Calculated properties

Ta7SnO in I-4m2 / r²SCAN / shear modulus: 72 GPa / E: 195 GPa
Zn2Ba4O in P4/nmm / r²SCAN / shear modulus: 6 GPa / E: 16 GPa
monoclinic Y2O3 in C2/m, (20-1) surface / r²SCAN / ionization energy: 6.4 eV
Cd2SiO4 in Fddd / DD-r2SCANH with spin-orbit coupling / lowest direct band-to-band transition energy minus band gap in DD-r2SCANH: 0.11 eV